DFT-r2SCAN gives Ca2Pt3ZnGa4 in P-4m2 a Bader volume averaged over Ca sites of 13.7 Å3, a Bader volume averaged over Pt sites of 26.9 Å3, a Bader volume averaged over Zn sites of 16.1 Å3 and a Bader volume averaged over Ga sites of 15.8 Å3. r2SCAN+rVV10 predicts that rhombohedral actinium silver uranium sulfide Ac2AgUS6 in R3, #146 has a ΔE_hull of 88 meV per atom, an E_coh of 5.34 eV/atom, a density ρ of 6.38 g/cc and a heat of formation with spin-orbit effects included of -1.818 eV/atom. DFT-r2SCAN gives tetragonal intermetallic BaMgSn3 in I-4m2, #119 an electronic density of states N(EF) with SO coupling of 0.26 per eV per atom. DFT-r2SCAN gives HfCrAl in Imma an abs(m_spin) on Cr (SOC) of 2.80 μ_B. DFT-r2SCAN gives AgMn(SeO4)2 in C2/m a magnetic transition temperature from mean-field theory (MFT) of 39 K, a Curie–Weiss θ of -40 K, a spin-wave bandwidth of 5.2 meV and a maximum magnon velocity of 4.3 km/s. r2SCAN+U shifted to the HSE06 gap gives monoclinic manganese indium fluoride MnIn2F8 in C2/m, #12 a n(0) of 1.52, an ε∞ of 2.31, a refractive index at 589 nm of 1.54, a long-wavelength birefringence of 0.038, a birefringence Δn at 589 nm of 0.043 and a V-number of 49. r2SCAN+rVV10 predicts that orthorhombic LaGeSb in Cmcm, #63 has an elastic shear modulus of 44.1 GPa, a Young's modulus (Y) of 109 GPa, a lateral contraction ratio ν of 0.24, a density ρ of 6.83 g/cc, a B of 68.4 GPa and an A^U of 0.24. DFT-r2SCAN gives orthorhombic Rb3(O2)2F in Immm, #71 an elastic modulus c11 of 37.6 GPa, an elastic modulus c12 of 26.1 GPa, an elastic modulus c13 of 7.9 GPa, an elastic modulus c22 of 47.0 GPa, an elastic modulus c23 of 8.8 GPa and an elastic modulus c33 of 47.8 GPa. DFT-r2SCAN gives tetragonal intermetallic Mg2RhHg2 in I4/mmm, #139 a worst-axis ρ0λ of 14.5 ×10⁻¹⁶ Ω m². DFT-r2SCAN gives rhombohedral intermetallic Hf3FeCo8 in R3m, #160 an abs(m_spin) on Hf (SOC) of 0.30 μ_B, an abs(m_spin) on Fe (SOC) of 3.12 μ_B and a net spin moment with SOC of 12.76 μB per formula unit. r2SCAN+rVV10 predicts that orthorhombic potassium zinc neptunium sulfide KZnNpS3 in Cmcm, #63 has an electron density-of-states effective mass of 0.44 m₀, an effective density of states in the conduction band at 300 K of 7.2e+18 per cm³, a ΔE to next CB (same spin) of 0.26 eV, an energy separation to the opposite-spin conduction band minimum of 0.30 eV, a valence-band hole effective mass of 0.96 m₀ and a hole DOS mass mdh of 2.5 m₀. DFT-r2SCAN predicts that LaMgRhSn2 in P4/nmm has an interband part of Im ε(ω) at a photon energy of 0.5 eV of 26, an interband part of Im ε(ω) at a photon energy of 0.75 eV of 16, an interband part of Im ε(ω) at a photon energy of 1 eV of 17, an interband part of Im ε(ω) at a photon energy of 1.25 eV of 19, an interband part of Im ε(ω) at a photon energy of 1.5 eV of 23 and an interband part of Im ε(ω) at a photon energy of 2 eV of 19. DFT-r2SCAN gives tetragonal intermetallic Sc3TaRu4 in I4/mmm, #139 an electric field gradient Vzz at Ta of -1.34 ×10²¹ V/m², an electric field gradient asymmetry η at the tantalum nucleus of 0.00, a magnitude of the Ta quadrupole coupling constant of 103 MHz, a highest Ta NQR frequency of 22.0 MHz, an electric field gradient Vzz at Ru of -0.57 ×10²¹ V/m² and an electric field gradient asymmetry η at the ruthenium nucleus of 0.39. DFT-HSE06 predicts that C12OBr10 in P-1 has a calculated direct band gap of 3.60 eV and a calculated Eg^SOC of 3.43 eV. r2SCAN+rVV10 predicts that tetragonal lithium copper iodide Li2CuI4 in P-42m, #111 has a splitting between the top valence band and the next same-spin band of 0.00 eV. DFT-r2SCAN predicts that orthorhombic LaRu2PN in Cmcm, #63 has a closest Ru–N contact distance of 1.94 Å, a closest Ru–P contact distance of 2.44 Å and a closest La–N contact distance of 2.65 Å. DFT-r2SCAN predicts that tetragonal intermetallic Pt4CuZn in P4/mmm, #123 has a free-carrier plasma frequency of 6.75 eV, a √⟨v_F²⟩ of 6.49 ×10⁵ m/s, a ρ·λ of 7.69 ×10⁻¹⁶ Ω m², a minimum plasma energy ħω_p of 4.94 eV, a maximum plasma energy ħω_p of 7.49 eV and a figure of merit ρλ along the optimal transport axis of 6.30 ×10⁻¹⁶ Ω m². DFT-r2SCAN gives tetragonal intermetallic MgRh4Sn3 in I4/mmm, #139 a reflectance at a wavelength of 450 nm of 45 %, a reflectance at a wavelength of 550 nm of 47 %, a reflectance at a wavelength of 633 nm of 46 % and a reflectance at a wavelength of 650 nm of 46 %. r2SCAN+rVV10 predicts that monoclinic yttrium manganese selenide Y4MnSe7 in Cm, #8 has an electric field gradient Vzz at Mn of -1.87 ×10²¹ V/m², an electric field gradient asymmetry η at the manganese nucleus of 0.18, a magnitude of the Mn quadrupole coupling constant of 14.9 MHz and a highest Mn NQR frequency of 4.44 MHz. DFT-HSE06 predicts that monoclinic Cs4AuI2Br in P2/m, #10 has a calculated E_gap of 3.97 eV. DFT-r2SCAN gives Y2MoRu3 in R-3m a N_4d(EF) of Y in states/(eV·Y atom) of 0.33, a N_4d(EF) of Mo in states/(eV·Mo atom) of 0.59 and a N_4d(EF) of Ru in states/(eV·Ru atom) of 0.78. DFT-HSE06 gives triclinic C16H12FNO5S in P-1, #2 a calculated E_gap of 4.44 eV. DFT-HSE06 predicts that rhombohedral Tl2Mg(CO3)2 in R-3, #148 has a calculated direct band gap of 4.52 eV, a calculated Eg^SOC of 3.46 eV and a calculated smallest direct gap including spin–orbit coupling (SOC) of 4.40 eV. DFT-r2SCAN predicts that rhombohedral titanium niobium silicide Ti3Nb3Si2 in R32, #155 has a μ_0M_s of 0.093 T and a degree of spin polarisation at the Fermi energy of 5 %. r2SCAN+rVV10 predicts that orthorhombic thallium gallium sulfide Tl5GaS4 in Pmmn, #59 has an average Tl Bader charge of 0.53 e, an average Ga Bader charge of 1.28 e and an average S Bader charge of -0.98 e. DFT-r2SCAN gives ScZrIr2Ga4 in Amm2 a N_3d(EF) of Sc in states/(eV·Sc atom) of 0.77, a N_4d(EF) of Zr in states/(eV·Zr atom) of 0.97, a N_5d(EF) of Ir in states/(eV·Ir atom) of 0.49, a N_4s(EF) of Ga in states/(eV·Ga atom) of 0.027 and a N_4p(EF) of Ga in states/(eV·Ga atom) of 0.30. r2SCAN+rVV10 gives tetragonal TlIBr in I4/mmm, #139 a calculated smallest direct gap including spin–orbit coupling (SOC) of 1.62 eV. DFT-r2SCAN predicts that tetragonal copper telluride Cu3Te2 in P4mm, #99 has a closest Cu–Te contact distance of 2.60 Å and a nearest-neighbour Cu–Cu distance of 2.62 Å. r2SCAN+rVV10 predicts that NiCr2Te6 in P-31m has a B0 of 37 GPa. r2SCAN+rVV10 gives CaAuBi2 in I4/mmm an average volume per atom of 26.3 Å³/atom. r2SCAN+U gives monoclinic CaVSi2O7 in C2, #5 an elastic modulus c46 of 16.8 GPa. DFT-r2SCAN predicts that tetragonal strontium nickel aluminum germanide Sr2Ni4AlGe3 in P-4m2, #115 has an E_form of -0.47 eV/atom.